Computed values

HISS gives N on O's site in amorphous InGaZnO4 (at an O site originally bonded to Zn at 1.97 Å, In at 2.06 Å, In at 2.20 Å, In at 2.21 Å) (remark: a learned potential made the glass; not checked against measurements, and a related check on crystals missed; one site in one model) an energy change on filling the oxygen vacancy from ½N2 (charge 0 before and -1 after, Fermi level at the conduction band edge, negative if favourable) of -0.02 eV and an energy change on filling the oxygen vacancy from ½N2 (charge +2 before and -1 after, Fermi level at the conduction band edge, negative if favourable) of -1.60 eV.